DFT results

p(2×2)-O/Ir(111) (0.25 ML, fcc hollow), surface Ir atom (bonded to 9 Ir, and to Ga of the adsorbate; 1.2 Å below the adsorbate-free surface's top heavy atom; one of 2 alike) beside reacted GaEt3 (split into C2H5Ga (on Ir and O), C2H5 (on O) and C2H5 (on Ir)), coverage 0.98 per nm² by r²SCAN+rVV10 (remark: other products may be lower) -> shortest bond length Ir-Ir 2.64 Å, longest bond length Ir-Ir 2.78 Å, bond length Ir-Ga (to the adsorbate) 2.53 Å
gas-phase reaction Al(CH3CH(CH2)CH3)2(CH2CHCH2) → Al(CH3CH(CH2)CH3)(CH2CHCH2)(CH3CHCH2) + CH3 by PBE0-D3(BJ) (remark: not checked against measurements) -> reaction enthalpy at 298 K 314.7 kJ/mol, reaction entropy at 298 K and 1 bar 183 J/(mol K)
gaseous MoF5(NHtBu), name: (tert-butylamido)pentafluoromolybdenum by B2GP-PLYP-D3(BJ)//ωB97X-D3(BJ) (remark: not checked against measurements; the ion is at best metastable) -> adiabatic ionization energy 9.62 eV
amorphous multicomponent oxide with In, Ga and Zn cations in a mole ratio of 4:2:3, In atom (bonded to 5 O at 2.07 to 2.23 Å), defect-free, quenched sample 1 by r2SCAN (remark: such values missed their lab check, which had only other elements; a learned potential made the glass) -> quadrupole coupling C_Q of ¹¹⁵In 191 MHz, field-gradient asymmetry η 0.28
the gas-phase reaction GeMe3(OPh) → GeMe3 + OPh by a collision-limit estimate on ωB97M-V//PBE0-D3(BJ) (remark: not checked against measurements) -> log10 of an upper bound on the high-pressure rate constant in s⁻¹ (200 °C) -16.8, log10 of an upper bound on the high-pressure rate constant in s⁻¹ (300 °C) -10.5, log10 of an upper bound on the high-pressure rate constant in s⁻¹ (400 °C) -6.0
monoclinic HfO2, defect pair of N at an interstitial site and N at an interstitial site, in its lowest form at each charge by DD-r²SCAN (remark: not checked against measurements) -> lowest principal value of the elastic dipole (positive if it expands the crystal) (charge +4, Fermi level at the valence band top) 9.7 eV, middle principal value of the elastic dipole (positive if it expands the crystal) (charge +4, Fermi level at the valence band top) 14.0 eV, highest principal value of the elastic dipole (positive if it expands the crystal) (charge +4, Fermi level at the valence band top) 25.6 eV
amorphous-phase InGaZnO4, O atom (bonded to 1 In and 2 Ga; 1.95 Å from the defect) at interstitial H (charge -1; as a hydroxyl; nearest metals Zn at 2.4 Å, Zn at 2.5 Å, Ga at 2.5 Å, Ga at 2.5 Å and In at 2.8 Å) by HSE06 on r²SCAN geometries (remark: such values missed their lab check; a learned potential made the glass; metals trap two of the electrons, and in HSE06 such forms are almost never as stable as charge +1) -> quadrupole coupling C_Q of ¹⁷O 4.92 MHz
O* + NH* → N* + OH* on Cu(111) by optB88-vdW//rev-vdW-DF2 (remark: the same calculation in rev-vdW-DF2 missed its lab check) -> activation barrier from the separately adsorbed reactants 1.55 eV
4H-SiC, B at an interstitial site, 4H polytype, charge +2, C3v symmetry by HSE06 at r²SCAN's lattice -> mean distance from B to 3 C neighbours (for the defect's B) 1.667 Å
aqueous cleavage of the Ge-Ge bond of GeH3-GeH3 (a cluster model of germanium) by water, 3 further explicit waters, in pure water, direct path with no adduct by LC-ωPBE-D3(BJ)/SMD//B3LYP-D4 (remark: this method missed its lab check; no saddle was found, so a constrained structure stands in for it) -> Gibbs energy of the first transition state relative to the separated reactants (Ge-O forms and Ge-Ge breaks, 25 °C) 182.2 kJ/mol
gaseous ZnH(OMe)⁺, doublet, cation of: hydrido(methoxo)zinc by ωB97X-D3(BJ) -> Hirshfeld charge on the Zn atom 0.69 e, Hirshfeld charge on the lone H on the central Zn -0.05 e, Hirshfeld charge on the methoxo ligand 0.36 e, Hirshfeld spin population on the Zn atom 0.03, Hirshfeld spin population on the lone H on the central Zn 0.00, Hirshfeld spin population on the methoxo ligand 0.98
Si(111) whose top-layer Si atoms each carry one H, etch step (*Si)SiF3 + HF(g) → *SiH + SiF4(g) (HF breaking the last Si-Si back bond; once the site has reacted with 2 HF), 1.15 nm² cell by rev-vdW-DF2//r²SCAN+rVV10 (remark: not checked against measurements) -> adsorption energy before reaction (negative if bound) -0.21 eV, reaction energy (from the separated reactants to the separated products) -1.59 eV, reaction energy (from the separated reactants to the adsorbed products, before desorption) -1.83 eV, desorption energy of the gaseous product 0.24 eV